- O vacancy with added S near the amorphous ZrO₂/amorphous Al₂O₃ interface, distance from interface 1 into the amorphous Al₂O₃: 0.1 Å: r2SCAN meta-GGA (remark: one site in one model; a metastable level in HSE06; the same calculation in HSE06 missed its lab check) transition level above valence band of amorphous ZrO2 (+2/+1) 1.75 eV, transition level above valence band of amorphous ZrO2 (+1/0) 1.09 eV